DFT results

| Crystal | Space group | Case | Theory | Result |
|---|---|---|---|---|
| InGa2AlS6 | R3 | - | DFT-LDA | electron effective mass 0.11 electron masses |
| ZrPt3Si3Ge | Pm | at 4 GPa | GGA-PBE | density of states within about 0.2 eV of the Fermi level 0.421 states/eV per atom |